Calculated properties

Formula & System & Theory & Remark & net areal density of Ir atoms added per cycle at 100 °C [atoms/nm²] \\
\hline
thermal ALD of iridium films on Ir(111) from IrCl3, with HCOOH as the second reactant & doses: 10 Pa for 2 s then 100 Pa for 10 s, with 5 s purges & a mean-field microkinetic model on r²SCAN+rVV10//rev-vdW-DF2 (worse than guessing on published processes) & this model missed its lab check; no growth of Ir; that may be false, as this functional puts deposition too far uphill & 0.00 \\